DFT results

[MACE-MPA-0 (machine-learned potential)] Pd2Ni2Pt4Mg (space group Imm2): shear modulus (Hill average) = 69.84 GPa, Young's modulus (Hill average) = 185.5 GPa, highest zone-centre vibration of the computed cell = 304.1 cm⁻¹, energy of mixing from MgPt4Pd4 and MgPt4Ni4 in the I4/mmm structure = 12.87 meV/atom, Poisson's ratio (Hill average) = 0.328, longitudinal speed of sound in a polycrystal = 4.369 km/s
[PBEsol] Cu2Na2Rb2SbP (space group Pm): shear modulus (Hill average) = 10.15 GPa, Young's modulus (Hill average) = 26.91 GPa, highest zone-centre vibration of the computed cell = 362.3 cm⁻¹, Poisson's ratio (Hill average) = 0.325, longitudinal speed of sound in a polycrystal = 3.146 km/s, transverse speed of sound in a polycrystal = 1.601 km/s
[MACE-MPA-0 (machine-learned potential)] Cu3AgGa4O8 (space group R-3m): shear modulus (Hill average) = 49.24 GPa, Young's modulus (Hill average) = 131.2 GPa, elastic constant C11 = 190.8 GPa, elastic constant C12 = 71.52 GPa, elastic constant C13 = 80.64 GPa, elastic constant C33 = 386.2 GPa
[SevenNet-l3i5 (machine-learned potential)] HfSnSi2O7 (space group C2): shear modulus (Hill average) = 54.48 GPa, Young's modulus (Hill average) = 142.3 GPa, Poisson's ratio (Hill average) = 0.306